{"compound": "Cu (copper)", "system": "substitutional Mn, on 1 of 27 sublattice sites", "method": "DFT (PBEsol)", "ΔE_sub [eV]": 0.59}
{"compound": "AlCu", "space_group": "P4/mmm, No. 123", "method": "PET-OMat-S (machine-learned potential)", "ΔHf [eV per atom]": -0.06, "experiment": "AlCu (C2/m): formation enthalpy -9.8 kcal/mol (298 K)"}
{"compound": "ordered PdGe0.5Si0.5", "space_group": "Pmn21, No. 31", "method": "DFT (PBE)", "average DOS within approximately ±0.2 eV of the Fermi level [states/eV per atom]": 0.241}
{"compound": "chalcopyrite magnesium germanium phosphide", "system": "neutral Mg vacancy, pure-element reservoirs, 32-atom supercell", "method": "r2SCAN+D3(BJ)", "remark": "doubtful: it includes the strain energy of another functional's geometry", "energy of formation [eV]": 4.38}
{"compound": "Ru (ruthenium metal)", "space_group": "Fm-3m, No. 225", "method": "DFT (PBE)", "average DOS within approximately ±0.4 eV of the Fermi level [states/eV per atom]": 1.083}
{"compound": "Ga4C3", "space_group": "R-3m", "system": "(11-20) surface, 6.7 Å film", "method": "DFT (PBEsol)", "mean nearest-neighbor separation [Å]": 1.952, "film thickness (nucleus to nucleus) [Å]": 5.466, "shortest nearest-neighbor distance [Å]": 1.929}
{"compound": "SrCo2As2", "space_group": "I4/mmm, No. 139", "system": "Ni substituting for Co, on 1 of 10 sublattice sites", "method": "DFT (PBE)", "ΔE_sub [eV]": -0.07}
{"compound": "Li2AuGa", "space_group": "F-43m, No. 216", "system": "neutral Li on the Ga site, supercell of 32 atoms", "method": "DFT (PBEsol)", "average outward displacement of the defect's nearest neighbors [Å]": 0.017, "maximum atomic displacement in the host lattice [Å]": 0.057}